First-principles data

wurtzite GaN, Ca(Ga)–In(Ga), charge +1, spin 1, about Cs symmetry, nucleus: Ga with 4 N at 1.93 to 1.95 Å, 4.67 Å from the atom with the most spin, mean of 2 alike
functional: HSE06 hybrid DFT
remark: the isotropic part lacks core polarization
smallest-magnitude principal value of the ⁶⁹Ga hyperfine tensor: -2.30 MHz
intermediate-magnitude principal value of the ⁶⁹Ga hyperfine tensor: -7.08 MHz
largest-magnitude principal value of the ⁶⁹Ga hyperfine tensor: -7.22 MHz

β-Ga2O3 (C2/m), Mo on Ga's site, charge 0, spin 3/2, on the Ga site with 6 O at a mean 2.00 Å, about Cs symmetry, nucleus: Ga with 6 O at 1.93 to 2.09 Å, 3.12 Å from the atom with the most spin, mean of 2 alike
functional: HSE06 hybrid DFT
remark: the isotropic part lacks core polarization
smallest-magnitude principal value of the ⁶⁹Ga hyperfine tensor: 33.4 MHz
intermediate-magnitude principal value of the ⁶⁹Ga hyperfine tensor: 33.5 MHz
largest-magnitude principal value of the ⁶⁹Ga hyperfine tensor: 35.8 MHz

cubic GaAs, Ga(As)–N(As), charge -1, spin 1/2, about C1 symmetry, nucleus: Ga with 4 Ga at 2.38 to 2.50 Å, part of the defect and with the most spin
functional: HSE06 hybrid DFT
remark: the isotropic part lacks core polarization
smallest-magnitude principal value of the ⁶⁹Ga hyperfine tensor: 95.0 MHz
intermediate-magnitude principal value of the ⁶⁹Ga hyperfine tensor: -141 MHz
largest-magnitude principal value of the ⁶⁹Ga hyperfine tensor: -143 MHz

cubic GaP, Mg(Ga)–O(P), charge -1, spin 1/2, about Cs symmetry, nucleus: Ga with 4 P at 2.35 to 2.36 Å, 3.87 Å from the atom with the most spin, mean of 2 alike
functional: HSE06 hybrid DFT
remark: the isotropic part lacks core polarization
smallest-magnitude principal value of the ⁶⁹Ga hyperfine tensor: 133 MHz
intermediate-magnitude principal value of the ⁶⁹Ga hyperfine tensor: 136 MHz
largest-magnitude principal value of the ⁶⁹Ga hyperfine tensor: 153 MHz